Simulation summary

Calculations on S at the Σ3 (110) twist grain boundary in bcc Mo (substituting on the most open Mo site, one solute atom per 0.84 nm²) with DFT-r2SCAN (remark: this method missed its lab check) yield a segregation energy from substitutional solution in bulk molybdenum (negative when the solute is bound) of -0.22 eV.